When BaCdB2O5 in C2 is calculated with DFT (r2SCAN), the ⟨dNN⟩ (Cd site, 4-fold coordination) is 2.175 Å. We ran DFT (r2SCAN) on Rb2SnCd2Te4 in C2/m and found that its ⟨dNN⟩ (Cd site, 4-fold coordination) is 2.882 Å. When monoclinic CdCu₂SiS₄ in Pc is calculated with hybrid DFT (HSE06), the ⟨dNN⟩ (Cd site, 4-fold coordination) is 2.531 Å.